Computed values

Within HSE06, V_{Al}–V_{O} in theta-Al2O3 (charge 0, spin 1/2, on the Al site with 4 O at a mean 1.77 Å and the O site with 3 Al at a mean 1.83 Å, about Cs symmetry, nucleus: Al with 6 O at 1.88 to 1.96 Å, part of the defect, 3.6 Å from the atom with the most spin) (remark: the isotropic part lacks core polarization) is found to have a principal ²⁷Al hyperfine value (smallest in size) of 0.28 MHz, a principal ²⁷Al hyperfine value (middle in size) of -0.97 MHz and a principal ²⁷Al hyperfine value (largest in size) of -0.99 MHz.

Within HSE06, N_{i} in wurtzite AlN (charge 0, spin 1/2, about Cs symmetry, nucleus: Al with 4 N at 1.84 to 1.87 Å, 1.84 Å from the atom with the most spin) (remark: the isotropic part lacks core polarization) is found to have a principal ²⁷Al hyperfine value (smallest in size) of -21.2 MHz, a principal ²⁷Al hyperfine value (middle in size) of -21.5 MHz and a principal ²⁷Al hyperfine value (largest in size) of -23.4 MHz.